{"formula": "CHf2N4", "sg": "P-3m1", "xc": "DFT-r2SCAN", "m_e* [m_e]": 0.91}
{"formula": "Al2As2Ga3Sb3", "sg": "R3m", "xc": "r2SCAN+D3(BJ)", "m_e* [m_e]": 0.10}
{"formula": "AsB2K6PSb2", "sg": "P1", "xc": "DFT-PBEsol", "remark": "doubtful", "m_e* [m_e]": 0.77}
{"formula": "BrMgNSr", "sg": "R-3m", "xc": "DFT-r2SCAN", "m_e* [m_e]": 0.25}
{"formula": "Mg4Cd3O7 (magnesium cadmium oxide)", "sg": "I4/mmm", "xc": "OFR2", "m_e* [m_e]": 0.31}
{"formula": "diphosphorus triselenide (P2Se3)", "sg": "P-3m1", "xc": "HSE06+D3(BJ)", "remark": "doubtful", "m_e* [m_e]": 0.10}
{"formula": "CuIn3Sb2Te2", "sg": "P-4m2", "xc": "HISS", "m_e* [m_e]": 0.06}
{"formula": "lead metaniobate (PbNb2O6)", "sg": "C2/m", "xc": "DFT-HSE06", "m_e* [m_e]": 0.97}
{"formula": "Pb3S2Cl2", "sg": "C2/m", "xc": "DFT (LDA)", "m_e* [m_e]": 0.27}
{"formula": "AgNb3O8 (silver niobium oxide)", "sg": "C2/c", "xc": "r2SCAN+D3(BJ)", "m_e* [m_e]": 1.62}
{"formula": "KOsF6", "sg": "R-3m", "xc": "DFT-r2SCAN", "m_e* [m_e]": 5.28}
{"formula": "Au2PRbSe4", "sg": "I222", "xc": "DFT-r2SCAN", "m_e* [m_e]": 0.74}
{"formula": "KN2P", "sg": "Fd-3m", "xc": "DFT-r2SCAN", "m_e* [m_e]": 0.48}
{"formula": "K3NaSe4O10", "sg": "Pm", "xc": "SG4", "remark": "doubtful", "m_e* [m_e]": 2.88}
{"formula": "Na2LiInCl6 (sodium lithium indium chloride)", "sg": "R3", "xc": "DFT (LDA)", "m_e* [m_e]": 0.78}
{"formula": "ZnAlBSe4", "sg": "I-4", "xc": "DFT-r2SCAN", "m_e* [m_e]": 0.24}